DFT results

Formula & System & Functional & Remark & Surface excess energy per unit area, averaged over the top and bottom surfaces and referenced to the crystal and free HF and H2O at 0 K [J/m^2] & ΔE vs. bulk m-phase (P21/c) and free HF and H2O at 0 K [meV per cation] \\
\hline
freestanding (110)-oriented tetragonal HfO2 (P42/nmc) thin film with a thickness of 2 cation layers & each surface loses 2 O per 26 Å² cell and gains 2 F per O lost, hkl referred to a 3.6 × 3.6 × 5.2 Å cell & one-shot HSE06 on r²SCAN+rVV10 orbitals and geometries & not checked against measurements; the film left that phase as it relaxed, and what it became depends on the search & -1.544 & -1097.2 \\